Simulation summary

rhombohedral KLaSeTe (space group R3m, rhombohedral) by BLYP → ΔE_f -1.77 eV per atom
triclinic C16H12N8Se2 (space group P-1, triclinic), at 1.5 GPa by LDA → hole conductivity effective mass (directional harmonic mean) 2.798 m₀